Simulation summary

We ran r2SCAN on TiAl$_2$B$_6$ (P6/mmm) and found that its density is 3.63 g/cc, its formation energy ΔE$_{cp}$ relative to the most competing phases is 24 meV/atom, its cohesive energy per atom is 5.84 eV per atom and its density of states at the Fermi level is 0.13 per eV per atom. We ran r2SCAN+rVV10 on GeSbSe (Pnna) and found that its density is 5.10 g/cc, its formation energy ΔE$_{cp}$ relative to the most competing phases is 14 meV/atom and its cohesive energy per atom is 3.33 eV per atom. When Si$_4$BC$_4$P (R3m) is calculated with r2SCAN+rVV10, the density is 3.15 g/cc, the formation energy ΔE$_{cp}$ relative to the most competing phases is 60 meV/atom and the cohesive energy per atom is 6.29 eV per atom. We ran r2SCAN+U on NiO2 (Pa-3) and found that its density is 5.54 g/cc and its formation energy ΔE$_{cp}$ relative to the most competing phases is 26 meV/atom. We ran r2SCAN on BaSrHgGe (F-43m) and found that its density is 6.44 g/cc, its formation energy ΔE$_{cp}$ relative to the most competing phases is 22 meV/atom and its cohesive energy per atom is 2.68 eV per atom. When Cs4ZnSnBi2Te2 (P-4m2) is calculated with HSE06, the density is 5.38 g/cc and the formation energy ΔE$_{cp}$ relative to the most competing phases is 201 meV/atom. When MgCoGa2 (I4/mmm) is calculated with r2SCAN, the density is 6.48 g/cc, the formation energy ΔE$_{cp}$ relative to the most competing phases is 231 meV/atom, the cohesive energy per atom is 3.02 eV per atom and the density of states at the Fermi level is 0.41 per eV per atom. When Ba$_2$InPaS$_6$ (P2$_1$/c) is calculated with r2SCAN, the density is 5.04 g/cc, the formation energy ΔE$_{cp}$ relative to the most competing phases is 0 meV/atom and the cohesive energy per atom is 4.94 eV per atom. When Ag$_2$BeSiSe$_4$ (I$\bar{4}$) is calculated with revTPSS, the density is 5.32 g/cc. We ran r2SCAN on MgSi$_8$C$_8$ (R$\bar{3}$m) and found that its density is 3.18 g/cc, its formation energy ΔE$_{cp}$ relative to the most competing phases is 31 meV/atom and its cohesive energy per atom is 6.13 eV per atom. When Rb$_2$In$_2$TeS$_3$ (C2/c) is calculated with r2SCAN+rVV10, the density is 4.02 g/cc, the formation energy ΔE$_{cp}$ relative to the most competing phases is 16 meV/atom and the cohesive energy per atom is 3.43 eV per atom. We ran r2SCAN on NaNbN$_2$ (R$\bar{3}$m) (non-spin-polarized) and found that its density is 4.98 g/cc. We ran r2SCAN on Ca$_2$MgN$_2$ (P2$_1$/c) and found that its density is 2.81 g/cc, its formation energy ΔE$_{cp}$ relative to the most competing phases is 61 meV/atom and its cohesive energy per atom is 4.00 eV per atom. When Gd$_2$MnAl$_3$ (P6$_3$/mmc) is calculated with r2SCAN, the density is 6.09 g/cc, the formation energy ΔE$_{cp}$ relative to the most competing phases is -51 meV/atom, the cohesive energy per atom is 4.18 eV per atom and the density of states at the Fermi level is 0.31 per eV per atom. When Ba3PbTe4 (Cmcm) is calculated with r2SCAN+rVV10, the density is 5.72 g/cc, the formation energy ΔE$_{cp}$ relative to the most competing phases is 29 meV/atom and the cohesive energy per atom is 4.15 eV per atom. When Ca$_4$SnTe$_5$ (R$\bar{3}$m) is calculated with r2SCAN+rVV10, the density is 4.74 g/cc, the formation energy ΔE$_{cp}$ relative to the most competing phases is 21 meV/atom and the cohesive energy per atom is 4.06 eV per atom.